First-principles data

Within MACE-MPA-0 (machine-learned potential), Cd$_{2}$Hg$_{2}$O$_{3}$Se (P4/mmm) is found to have a cell volume per atom of 17 Å³ per atom.
GeNa$_{6}$Se (P$\bar{6}$m2) was studied in PBEsol, where its cell volume per atom equals 26 Å³ per atom.